Simulation summary

Q: What does RPBE give for a Co cluster of 3 atoms on θ-TaN(0001) with the next N layer fully replaced by NH (no chemical reaction with the support) (remark: the same calculation in r2SCAN+rVV10 missed its lab check; an idealized termination)?
A: The energy of the heaped or upright form less the flat-lying form is 1.28 eV.